Crystal	Case	Method	Remark	Result
Si(100)-(2×1) surface with all dimers doubly occupied by Br (one per dimer atom)	one impact of a neutral 35 eV Ar atom, θ = 0°, impact point 0.1 Å from the topmost atom, Br, trajectory 0.10 Å from Br sitting 2.1 Å above the top and 0.70 Å from top-level Si, T = 0 K	r²SCAN molecular dynamics	not checked against measurements; one trajectory, not a mean	number of the slab's original bonds that stay broken between surviving atoms after relaxing 2; count of newly formed bonds among the remaining slab atoms after relaxation 2
reaction Ru(EtCp)(dmpd)* + H* → Ru(dmpd)* + EtCpH* on Ru(10-11)	EtCpH: 1-ethylcyclopentadiene, dmpd: 2,4-dimethylpentadienyl	harmonic transition-state theory on rev-vdW-DF2	this method missed its lab check on barriers; the path may rise further; only an estimate, as no saddle converged	log10 of the forward rate constant in s⁻¹ at 200 °C, per site at unit coverages 1.1; log10 of the forward rate constant in s⁻¹ at 300 °C, per site at unit coverages 3.4; log10 of the forward rate constant in s⁻¹ at 400 °C, per site at unit coverages 5.0; log10 of the reverse rate constant in s⁻¹ at 300 °C, per site at unit coverages -19.9
N adsorbed on free-standing monolayer 1T-PtS2	-	dielectric-dependent range-separated hybrid r²SCAN	-	stable charge state at midgap Fermi level 0.00 e; q_max (stable charge states) 1 e; q_min (stable charge states) -1 e
the aqueous oxidation of the Ge-Se bond of GeH2(OH)-SeGeH3 (a cluster model of GeSe) by H2O2	3 further explicit waters, etchant at 1 mol/L, an alternative to the lowest path found, multistep oxidation	ωB97M-V/C-PCM//B3LYP-D4	this method missed its lab check; probably too high, as this functional overestimates saddles with a long O-O bond	overall free-energy barrier ΔG‡ (25 °C, largest climb from the reactants or any earlier minimum) 153.3 kJ/mol
bare tetragonal SrTiO3(001), TiO2-ended	ordered monolayer of the sulfonic acid C18H38O3S (R-SO3H → RSO3* + H*, R = octadecyl, H* on a surface anion)	BEEF-vdW on rev-vdW-DF2 geometries	not checked against measurements; a small difference, which magnifies errors	energy change per molecule added on taking the packing density from 2.20 to 3.30 per nm² (negative if energy is released) -3.7 eV; energy change per molecule added on taking the packing density from 3.30 to 4.95 per nm² (negative if energy is released) -1.0 eV
hydroxylated bixbyite Y2O3(111), with 3.1 bridging OH per nm²	O atom (in ClMoO2; bonded to Mo, and to Y of the surface) of reacted MoO2Cl2 (split into ClMoO2 (on O and Y) and Cl (on Y)), coverage 0.52 per nm²	HSE06 ΔSCF on r²SCAN+rVV10 geometries	its lab check passed, but had no case like this; other products may be lower	EB(O 1s) (adsorbate-free surface E_vac = 0, calibrated to one experimental line) 534.16 eV; O 1s binding energy shift relative to the substrate peak 1.35 eV
CCHCH2CCCHCHC* → CCH2CHC* + CCHCHC* on Rh(211) precovered with 5.6 O atoms/nm²	slab area 1.07 × 10⁻¹⁴ cm² per cell	optB88-vdW//rev-vdW-DF2	the same calculation in rev-vdW-DF2 missed its lab check on clean surfaces' barriers; the surface itself rearranges; the layer rearranges into a higher form than its reference, and a lower one may exist; the barrier may be too high, as the path starts above the reactants' lowest state; the saddle has no imaginary mode on a rigid slab; the search may have missed a lower arrangement of the layer	forward activation barrier from the adsorbed reactant 1.46 eV
amorphous oxide with a metal composition of In:Ga:Zn = 3:1:2	O atom (bonded to 1 Ga and 3 Zn; 3.87 Å from the defect) at an O vacancy (charge +2; the missing O was bonded to 3 In; nearest metals In at 2.5 Å, In at 2.6 Å, In at 3.0 Å, Zn at 3.2 Å and Zn at 3.4 Å)	LAK on r²SCAN geometries	such values missed their lab check; a learned potential made the glass; the sign means little, as η is near 1	C_Q (e²qQ/h) of ¹⁷O -2.91 MHz
WOCl4 adsorbed on bare CoSi2(111), ending in a Si-Co-Si trilayer	coverage 0.91 per nm², reacted: split into WOCl2 (on Co and Si), Cl (on Si) and Cl (on Co and Si), 2 W-Cl bonds opened	r²SCAN+rVV10	not checked against measurements; other products may be lower	reactive adsorption energy from the gas (negative if exothermic) -3.91 eV
amorphous oxide with a metal composition of In:Ga:Zn = 2:3:1	O atom (bonded to 1 In and 2 Ga; 3.10 Å from the defect) at an O vacancy with one H 2.1 Å away (charge -1; as H on metal; the missing O was bonded to 1 In and 2 Ga; the metals nearest to the vacant site are Ga at 1.6 Å, Ga at 1.6 Å, In at 2.3 Å, Ga at 3.5 Å and Ga at 3.8 Å)	HSE06 on r²SCAN geometries	such values missed their lab check; a learned potential made the glass; metals trap two of the electrons, and in HSE06 such forms are almost never as stable as charge +1	C_Q (e²qQ/h) of ¹⁷O 5.91 MHz
gas-phase silylation reaction Ti(CH3CH(CH3)O)4 + SiH4 → Ti(CH3CH(CH3)O)3(SiH3) + CH3CH(CH3)OH	-	ωB97X-D3(BJ)	-	R_Ti–O (reacting bond in reactant 1) 1.80 Å; Mayer bond order in reactant 1 of the Ti–O bond involved in the reaction 0.97; Hirshfeld atomic charge on titanium in reactant 1 0.60 e; bond distance d(H–Si) (reactant 2, reacting bond) 1.48 Å; second-reactant Mayer bond order for the H–Si bond that undergoes reaction 0.96
elementary step *CH3CH(CH3)OH → *CH3CH(CH3)O + *H on the Si/Ti-terminated (131) facet of TiSi2 (C54 structure, a < b < c)	-	harmonic transition-state theory on RPBE//rev-vdW-DF2	-	log10 k_fwd (s⁻¹) at 200 °C 8.6; log10 k_fwd (s⁻¹) at 300 °C 9.4; log10 k_fwd (s⁻¹) at 400 °C 9.9; log10 of the reverse rate constant in s⁻¹ at 300 °C, per site at unit coverages 3.3; log10 of the probability of reaction per surface impingement from the gas at 300 °C -0.9
Be-doped polar orthorhombic ZrO2 (Pca2₁) with Be on 3.12% of cation sites and charge-compensating vacancies on 1.56% of O sites	0% biaxially strained (001) film, disorder represented by a single Zr31BeO63 SQS, concerted polarization flip, polar and spacer layers exchanging roles	r²SCAN+rVV10	-	average volume per cation in the transition-state structure 34.01 Å^3; computed Eg (at the transition state) 4.42 eV
the gas-phase oxygen transfer Mo(CH2CHCHCH2)2 + N2O → MoO(CH2CHCHCH2)2 + N2	-	PW6B95-D3(BJ)//ωB97X-D3(BJ)	the same calculation in ωB97M-V missed its lab check on activation energies; a far lower saddle may exist	enthalpy of activation at 298 K (singlet pathway, from separated reactants) -21.4 kJ/mol
hydroxylated monoclinic ZrO2 (-111) facet with 4.5 μ-OH groups per nm²	C atom (bonded to 3 H and C; one of 4 alike) of intact adsorbed SiH2(NEt2)2, adsorbed at an areal density of 0.75/nm²	r²SCAN ΔSCF on r²SCAN+rVV10 geometries	not checked against measurements; a bond of the surface opens	C 1s core-level shift (CLS) relative to C bonded to 3 H and C in gas-phase SiH2(NEt2)2 -0.63 eV; initial-state part of the C 1s shift (relative to C bonded to 3 H and C in gaseous SiH2(NEt2)2) 0.31 eV; final-state (screening) part of the C 1s shift (relative to C bonded to 3 H and C in gaseous SiH2(NEt2)2) -0.94 eV
hydroxylated bixbyite In2O3(111) surface with a bridging OH density of 3.4 nm⁻²	reaction (O)2InMe* + H2O → (O)2In(OH)* + CH4 (co-reactant's ligand exchange; following O-H* + InMe3 → O-InMe2* + CH4 and then O-H* + O-InMe2* → (O)2InMe* + CH4; the grafted In is bonded to three O of the surface), slab model with a 1.78 nm² lateral cell	transition-state theory on rev-vdW-DF2//r²SCAN+rVV10	r2SCAN+rVV10 missed its lab check on barriers; the barrier may be largely the molecule's release from another site	log10(rate/s⁻¹) per free site from the gas at 1 Torr, 100 °C -10.5; log10(rate/s⁻¹) per free site from the gas at 1 Torr, 200 °C -7.8; log10(rate/s⁻¹) per free site from the gas at 1 Torr, 300 °C -6.1; log10(rate/s⁻¹) per free site from the gas at 1 Torr, 400 °C -4.8; base-10 logarithm of the rate constant (s⁻¹) at 100 °C, with the adsorbed state as the initial state -8.5; base-10 logarithm of the rate constant (s⁻¹) at 200 °C, with the adsorbed state as the initial state -3.8